Calculated properties

Q: What does DFT (r2SCAN) give for CsTaTe3 (Cmc21, no. 36)?
A: The density-of-states ratio g(E_F)/⟨g(E)⟩ (average taken on the emptier side) is 0.46 and the average electronic DOS on the emptier side of E_F is 0.56 per eV per atom.